Simulation summary

Ge$_{2}$Ir$_{3}$SiTi$_{3}$ (P3) by MACE-MPA-0 (machine-learned potential) (remark: doubtful) -> min. optical phonon freq. at Γ (imag. as negative) 52.15 cm-1
Ba2SrHf3O9 (P-3m1) by SevenNet-l3i5 (machine-learned potential) -> min. optical phonon freq. at Γ (imag. as negative) -45.21 cm-1
cubic diamond (carbon), -2% [001] uniaxial strain by LCBOP (force field) -> min. optical phonon freq. at Γ (imag. as negative) 987.2 cm-1
Heusler Cu$_{2}$InLu (Fm$\bar{3}$m) by DFT (r2SCAN) -> min. optical phonon freq. at Γ (imag. as negative) 108.1 cm-1